We ran r2SCAN+rVV10 on MgAgLaTe$_3$ [#11] and found that its mean Bader basin volume (Ag) is 20.1 Å³, its mean Bader basin volume (La) is 23.4 Å³, its mean Bader basin volume (Mg) is 6.8 Å³ and its mean Bader basin volume (Te) is 40.6 Å³.
When Cr7(PO4)6 [P-1] is calculated with r2SCAN+U, the mean Bader basin volume (Cr) is 9.3 Å³, the mean Bader basin volume (P) is 2.7 Å³ and the mean Bader basin volume (O) is 13.3 Å³.
When Cr$_2$AcRbO$_8$ [#164] is calculated with r2SCAN, the mean Bader basin volume (Rb) is 27.2 Å³, the mean Bader basin volume (Cr) is 7.4 Å³, the mean Bader basin volume (Ac) is 23.7 Å³ and the mean Bader basin volume (O) is 19.6 Å³.
We ran r2SCAN+rVV10 on PaK$_2$I$_8$ [#12] and found that its mean Bader basin volume (K) is 23.3 Å³, its mean Bader basin volume (Pa) is 20.9 Å³ and its mean Bader basin volume (I) is 52.7 Å³.
We ran r2SCAN on SnPtTa$_6$ [#200] and found that its mean Bader basin volume (Ta) is 16.5 Å³, its mean Bader basin volume (Pt) is 23.0 Å³ and its mean Bader basin volume (Sn) is 20.8 Å³.
We ran r2SCAN on beta-Al$_{12}$Mg$_{17}$ and found that its mean Bader basin volume (Mg) is 8.3 Å³ and its mean Bader basin volume (Al) is 35.9 Å³.
When Ti3ZnB4 [Pmmm] is calculated with r2SCAN, the mean Bader basin volume (Ti) is 9.1 Å³, the mean Bader basin volume (Zn) is 16.3 Å³ and the mean Bader basin volume (B) is 9.3 Å³.
We ran r2SCAN on BaPt4In6 [P-6m2] and found that its mean Bader basin volume (Ba) is 25.8 Å³, its mean Bader basin volume (Pt) is 24.4 Å³ and its mean Bader basin volume (In) is 18.9 Å³.
We ran r2SCAN on Mg$_7$H$_4$As$_6$O$_{24}$ [#2] and found that its mean Bader basin volume (Mg) is 4.9 Å³, its mean Bader basin volume (H) is 1.2 Å³, its mean Bader basin volume (As) is 7.4 Å³ and its mean Bader basin volume (O) is 15.4 Å³.
When V$_3$O$_2$Te$_4$ [#12] is calculated with r2SCAN+rVV10, the mean Bader basin volume (V) is 10.5 Å³, the mean Bader basin volume (O) is 15.2 Å³ and the mean Bader basin volume (Te) is 37.3 Å³.
We ran r2SCAN on ZnAuAg$_2$Mg$_2$Sc$_2$ [#115] and found that its mean Bader basin volume (Sc) is 11.7 Å³, its mean Bader basin volume (Mg) is 6.2 Å³, its mean Bader basin volume (Ag) is 27.4 Å³, its mean Bader basin volume (Au) is 30.9 Å³ and its mean Bader basin volume (Zn) is 25.7 Å³.
When ordered Cs$_{0.25}$K$_{0.5}$Li$_{0.25}$H [#63] is calculated with r2SCAN, the mean Bader basin volume (Cs) is 41.3 Å³, the mean Bader basin volume (K) is 23.5 Å³, the mean Bader basin volume (Li) is 4.3 Å³ and the mean Bader basin volume (H) is 20.1 Å³.